Calculated properties

| formula | space group | method | remark | result | observed |
|---|---|---|---|---|---|
| KFe2InO5 | C2/c | r2SCAN+U | - | crystallographic density D$_x$ 4.78 g/cm³ | - |
| V$_2$Ru$_2$C | P6$_3$/mmc, hexagonal | r²SCAN | - | formation enthalpy -0.12 eV/atom | - |
| HfPtAl | P63/mmc | r²SCAN | the magnetic order is undecided | net magnetization 0.07 μB/atom | - |
| VS | P63/mmc | r²SCAN | - | crystallographic density D$_x$ 4.40 g/cm³; energy relative to competing phases -101 meV atom⁻¹; cohesive energy of the solid 5.13 eV/atom | density = 4.89 g/cm³ (hexagonal, theoretical density) |